Computed values

When the polar Pca2₁ phase of Hf₀.₅Zr₀.₅O₂ with 12.5 cat.% In and 12.5 cat.% Nb (zero external stress, one Hf₁₂Zr₁₂In₄Nb₄O₆₄ SQS supercell, one domain, index 1 for the long axis and 3 for the polar axis, pointing along P relative to fluorite) is calculated with HSE06 (remark: not checked against measurements), the stiffness tensor element c11 is 245 GPa, the stiffness tensor element c22 is 377 GPa, the stiffness tensor element c33 is 371 GPa, the stiffness tensor element c23 is 119 GPa, the stiffness tensor element c13 is 58 GPa and the stiffness tensor element c12 is 94 GPa.

When lithium metatantalate in R3c (LiNbO₃ structure, under uniaxial tensile stress along [101̄0]) is calculated with PBEsol (remark: the same calculation in r2SCAN missed its lab check), the theoretical tensile strength, taken at the first true-stress peak is 12.9 GPa.

We ran PBEsol on P21/c monoclinic Hf₀.₅Zr₀.₅O₂ with cation-site Nb (12.5%) and anion-site N (6.25%) (no applied stress, one SQS realization with cell contents Hf₁₄Zr₁₄Nb₄O₆₀N₄) (remark: not checked against measurements) and found that its shortest pseudocubic lattice parameter is 5.093 Å, its intermediate pseudocubic lattice parameter is 5.170 Å and its maximum pseudocubic lattice parameter is 5.278 Å.

When the complex formed by fluorine at an interstitial site and hydrogen at an interstitial site in wurtzite gallium mononitride in P6₃mc (charge +1, spin 1/2, about C1 symmetry, nucleus: Ga with 4 N at 1.89 to 1.94 Å, 1.89 Å from the atom with the most spin) is calculated with HSE06 (remark: a lower, rearranged state exists; the isotropic part lacks core polarization), the A_iso(⁶⁹Ga) is -88.6 MHz and the Ga-69 dipolar hyperfine constant A_dip (A∥ = A_iso + 2A_dip) is -2.12 MHz.